DFT results

When SrP (P-62m, No. 189) is calculated with the Bethe-Salpeter equation for an X-ray absorption spectrum (on r2SCAN's bands) (remark: at one of P's 2 sites), the P K-edge XANES first-peak cross section (BSE) is 0.21 Mb.

When elemental phosphorus (P-1, No. 2) is calculated with the Bethe-Salpeter equation for an X-ray absorption spectrum (on r2SCAN's bands) (remark: at one of P's 12 sites), the P K-edge XANES first-peak cross section (BSE) is 0.80 Mb.